Calculated properties

Task: estimate the GGA-PBEsol result for strontium pyroniobate (Sr₂Nb₂O₇) (Cmc2₁).
Answer: electron band mass 0.90 m_e

Task: estimate the GGA-PBEsol result for In_Hg (next to 4 S) in Hg₃Cd₃S₅Te (Cm) (1 in every 9 substituted).
Answer: computed HOMO-LUMO gap 0.000 eV

Task: estimate the HSE06+D3 result for an isolated sheet of GeSbSe (C2/m) (1L).
Answer: average nearest-neighbor distance 2.476 Å, vertical distance between the top and bottom atoms 3.369 Å, lattice parameter a 4.130 Å and b lattice parameter 7.149 Å

Task: estimate the HSE result for Ti_Zr in HgZr (P4/mmm) (1 in every 16 substituted).
Answer: maximum atom-resolved spin moment 1.516 μB

Q: What does rSCAN give for Al₂GaAsSb₂ (010) (Cm) (t_film = 8.5 Å)?
A: The computed E_gap is 1.07 eV.

Task: estimate the GGA-PBEsol result for Zr_Hf in GaMn₃Hf₂ (R3̄m) (1 in every 8 substituted).
Answer: substitution energy 0.06 eV

Task: estimate the r2SCAN+rVV10 result for FeTi₂ (001) (I4/mmm) (t_film = 9.4 Å) (remark: doubtful).
Answer: magnetic moment 0.02 μB/atom

Q: What does HISS+SOC give for Ga₄ZnAs₄S (112̄0) (R3m) (t_film = 6.0 Å)?
A: The computed min. direct gap is 1.356 eV.